Within mBEEF, tetragonal Ni3B2 (P4/mbm) (at 6 GPa) is found to have a DOS near EF (about ±0.2 eV) of 0.569 states/eV per atom.
Within MS-PBEl, OsNiF6 (R-3) is found to have a net magnetic moment μ of 0.50 μB/atom.
Within DFT (PBEsol), NbIr2Al5 (I4/mmm) is found to have a DOS near EF (about ±0.2 eV) of 0.136 states/eV per atom, a shear modulus (VRH average) of 104.2 GPa, an aggregate Young's modulus Y (VRH) of 258.4 GPa, an elastic tensor component C11 of 305.6 GPa, an elastic tensor component C12 of 111.0 GPa and an elastic tensor component C13 of 103.2 GPa.
Within HSE06 hybrid DFT, trigonal MgPb5Se2Te4 (P3m1) is found to have a cell volume per atom of 38.9 A^3/atom.
rhombohedral ScInGaAlS6 (R3) was studied in DFT (PBEsol), where its E_form equals -0.98 eV atom⁻¹.
Within DFT (PBEsol), trigonal TiNb3C2P2 (P3m1) is found to have a DOS near EF (about ±0.2 eV) of 0.271 states/eV per atom.
trigonal RbNiO6I (P312) was studied in HSE06 hybrid DFT, where its cell volume per atom equals 15.2 A^3/atom.
Within BEEF-vdW, hexagonal LaAgSb (P63/mmc) is found to have a cell volume per atom of 27.9 A^3/atom.